Li2BeSi in No. 216 by mTASK => m_h* (harmonic average over directions) 0.126 m_e
Cd3ZnSeTe3 in No. 160 by LDA => m_h* (harmonic average over directions) 0.128 m_e
ordered In0.5Al0.5N in No. 156 by LDA => m_h* (harmonic average over directions) 0.459 m_e
Li4OCl2 in No. 139 by r2SCAN (remark: doubtful) => m_h* (harmonic average over directions) 2.009 m_e
CaZnW2O8 in No. 82 by vdW-DF-cx (remark: doubtful) => m_h* (harmonic average over directions) 2.015 m_e
ordered MgS0.25Te0.75 in No. 8 by TASK => m_h* (harmonic average over directions) 0.590 m_e
CuInGa4Te8 in No. 111 by PBEsol (remark: doubtful: the gap is so narrow that the bands may be inverted) => m_h* (harmonic average over directions) 0.139 m_e
KRb3BrCl3F4 in No. 38 by LDA => m_h* (harmonic average over directions) 2.815 m_e
Mg2Cd2ZnSe5 in Imm2 by r2SCAN => m_h* (harmonic average over directions) 0.695 m_e
beta-SrCN2 in No. 166, pressurized to 6 GPa by LDA => m_h* (harmonic average over directions) 0.795 m_e
ordered Mg0.2Cd0.8S in No. 119 by PBEsol => m_h* (harmonic average over directions) 0.381 m_e, Hill-averaged shear modulus G_H 17.67 GPa, Young's modulus E in the Hill approximation 48.30 GPa, elastic tensor component C11 90.60 GPa, elastic tensor component C12 38.00 GPa
NaBeP in No. 129 by r2SCAN => m_h* (harmonic average over directions) 0.387 m_e